First-principles data

reaction Ru(Me-amd)(CO)* → Ru(CO)* + Me-amd* on Ru(10-15) precovered with 11.8 O per nm², 1.35 nm² cell, Me-amd: N,N'-dimethylacetamidinate; harmonic transition-state theory on RPBE//rev-vdW-DF2 (remark: the saddle has no imaginary mode on a rigid slab; the search may have missed a lower arrangement of the layer; DFT didn't follow the whole path); log10 of the rate constant of the forward reaction in s⁻¹ at 200 °C -10.7; log10 of the rate constant of the forward reaction in s⁻¹ at 300 °C -7.0; log10 of the rate constant of the forward reaction in s⁻¹ at 400 °C -4.3
the reaction MoOCl3* → MoOCl2* + Cl* on Si-terminated Mo3Si(110) precovered with 17.7 Si per nm², 1.35 nm² cell; RPBE//rev-vdW-DF2 (remark: the surface itself rearranges; the layer rearranges into a higher form than its reference, and a lower one may exist; the search may have missed a lower arrangement of the layer; only an estimate, as no saddle converged); activation energy of the reverse reaction from the separately adsorbed products 0.86 eV; saddle-point energy with respect to the gaseous reactant -0.95 eV; ΔΔE_TS (covered − clean, each vs. gas phase) 0.43 eV